DFT results

Crystal & Symmetry & Functional & Heat of formation [eV atom⁻¹] \\
\hline
AlSi8S & P-3m1 & HSE06+D3 & -0.18 \\